| Formula | Space group | System | Method | Remark | Result | measured |
|---|---|---|---|---|---|---|
| Ag-Cu-Zn-Cd compound Ag₂Cu₂ZnCd | Imm2, #44 | - | optB88-vdW | - | D(E) averaged from about 0.4 eV below to about 0.4 eV above E_F 0.333 states/eV per atom | - |
| corundum-type In₂O₃ | - | (0001)-oriented surface, d_slab = 9.7 Å | DFT-PBEsol | - | ionization potential (IP) 6.6 eV | In2O3 (Ia-3): ionisation energy = 8.15 eV |
| ZnCdSi₂Bi₄ | I4̄, #82 | - | SevenNet-0 (machine-learned potential) | - | heat of formation 0.3 eV/atom | - |
| HfZrN2 | P-6m2 | (11-20) surface, 4.7 Å film | DFT-PBE | - | D(E) averaged from about 0.2 eV below to about 0.2 eV above E_F 0.635 states/eV per atom | - |
| yttrium zirconium oxide (Y₂Zr₂O₇) | Fd3̄m, #227 | - | HSE06@PBE | - | calculated band gap 4.6 eV | - |
| AsPTe3 | C2/m | sheet, 1 layer | PET-OMAD-S+D3(BJ) (machine-learned potential) | - | cleaving energy 0.9 J/m^2 | - |
| molybdenum cobalt nickel silicide (MoCoNiSi₃) | R3m, #160 | - | PET-OMat-S (machine-learned potential) | - | heat of formation -0.3 eV/atom | - |
| ThCr2Si2-type BaRh2As2 | I4/mmm | - | DFT-PBEsol | - | mean atomic volume 21 A^3/atom | - |
| barium iridium oxide (Ba₂IrO₄) | - | thin film exposing the (001) face, thickness: approx. 13 Å, indexing: ordered cell, substitution: Pb for outermost Ba | revPBE | - | work function φ 3.3 eV | - |
| PtSn4 | Ccce | (001) surface, 6.5 Å film | WC | - | D(E) averaged from about 0.2 eV below to about 0.2 eV above E_F 0.517 states/eV per atom | - |
| gallium aluminum phosphide (Ga₃Al₂P₅) | R3m, #160 | (112̄0)-oriented surface, d_slab = 5.8 Å | WC | - | ionization potential (IP) 5.4 eV | - |
| LiNbO3-type MgSiO₃ | - | neutral Mg vacancy defect (VMg), 40-atom cell, μ_i = μ_i(pure element) | DFT-r2SCAN | - | E_form 9.0 eV | - |
| GaGe₂SbTe₅ | P3m1, #156 | neutral Sb antisite on the Ge site (SbGe) (site 1 of 2), 36-atom cell, μ_i = μ_i(pure element) | DFT (LDA) | doubtful: it includes the strain energy of another functional's geometry | E_form -0.4 eV | - |
| titanium tungsten chromium carbide (TiWCr₂C₂) | P4mm, #99 | - | DFT-PBEsol | without LO-TO splitting | highest phonon wavenumber at q = 0 (without LO–TO splitting) 730 cm-1 | - |
| rubidium potassium chloride (RbKCl₂) | P4/mmm, #123 | (110)-oriented surface, d_slab = 13.1 Å | HSE06@PBE | - | calculated band gap 6.0 eV | - |
| SiGe | Imm2 | Sn substituting for Ge, 1 in 16 | optB86b-vdW | doubtful: it includes the strain energy of another functional's geometry | substitution energy E_sub 0.3 eV | - |